First-principles data

crystal; space group; case; method; result
Li2OsCl6; R-3; Al substituting for Os, 1 in 4; rVV10; "DOS near EF (about ±0.4 eV) 0.314 states/eV per atom; spin polarization near EF -92.22 %; net spin magnetisation per cell 7 Bohr magnetons; maximum spin magnetic moment on a single atom 1.428 Bohr magnetons"
trigonal Bi4InTe7; P-3m1, #164; point defect W_Bi (site 1 of 2), W doping level: 25%; rev-vdW-DF2; DOS near EF (about ±0.4 eV) 0.465 states/eV per atom